Simulation summary

[r2SCAN] ZrTa3W8 in P3m1, No. 156: average volume per atom = 17.6 Å³ per atom
[PET-OMat-S (machine-learned potential)] Pd5Te in C2/m, No. 12: average volume per atom = 16.6 Å³ per atom
[r2SCAN] ScNi2Cu4 in I4/mmm, No. 139: average volume per atom = 12.5 Å³ per atom
[PBEsol] CaCuBi in F-43m: average volume per atom = 23.7 Å³ per atom
[LDA] MgHg2Se3 in Cm, No. 8: average volume per atom = 26.9 Å³ per atom
[AM05] TiFeAl2 in F-43m, No. 216: average volume per atom = 13.2 Å³ per atom
[r2SCAN] YRh2B2C in Fmmm, No. 69: average volume per atom = 12.2 Å³ per atom
[r2SCAN] MgZrPdZn in F-43m, No. 216: average volume per atom = 17.3 Å³ per atom
[r2SCAN] Rb2InBiI6 in R3: average volume per atom = 48.7 Å³ per atom
[HISS] HfAu4Hg in C2/m, No. 12: average volume per atom = 18.7 Å³ per atom
[HSE06] Ba2HgAsP in Cmc2_1, No. 36: average volume per atom = 31.6 Å³ per atom
[MACE-MPA-0 (machine-learned potential)] ordered AlP0.25As0.5Sb0.25 in I-42m, No. 121: average volume per atom = 23.9 Å³ per atom